| compound | space group | functional | result |
|---|---|---|---|
| β-SeO2 | Pmc21 | r²SCAN+rVV10 | elastic modulus c44 11.6 GPa; elastic modulus c55 15.4 GPa; elastic modulus c66 16.3 GPa |
| RbNaB2Br8 | R-3 | r²SCAN+rVV10 | magnitude of e²qQ/h at the Na site 0.283 MHz; highest NQR transition frequency for Na 0.142 MHz; V_zz(B) -0.157 ×10²¹ V/m²; B quadrupolar asymmetry parameter η_Q 0.00; magnitude of e²qQ/h at the B site 0.154 MHz; highest NQR transition frequency for B 0.077 MHz |